Q: What does r2SCAN molecular dynamics give for one impact of a neutral 25 eV Ar atom on chlorinated monoclinic HfO<sub>2</sub>(-111) bearing 2.3 terminal Cl/nm² and 6.9 μ-Cl/nm² (normal incidence, aimed at a point 0.1 Å from the middle of the widest gap between the top atoms, trajectory passing 0.14 Å from O 0.6 Å below the top and 1.89 Å from Hf 0.1 Å below the top, slab at 0 K) (remark: the total energy wasn't well conserved; one trajectory, not a mean)?
A: The largest kinetic energy acquired by a recoiling O atom of the target is 7.75 eV, the largest kinetic energy acquired by a recoiling Hf atom of the target is 1.84 eV and the largest kinetic energy acquired by a recoiling Cl atom of the target is 1.26 eV.

Q: What does r2SCAN on r2SCAN+rVV10 geometries give for an N atom (in C6H18N3Sn; bonded to 2 C and Sn) of the adsorbed product of the step Sn(NMe2)4 → Sn(NMe2)3* + NMe2* on bare wurtzite ZnO(10-10) (coverage 0.75 per nm²) (remark: the product may have lower forms)?
A: The Bader atomic charge q(N) in the electronic ground state is -1.28 e, the Bader charge of N with the core hole (hole charge included) is -1.20 e and the number of electrons gained by the adsorbate on core-hole formation from Bader analysis, which overestimates the charge transfer is 0.25.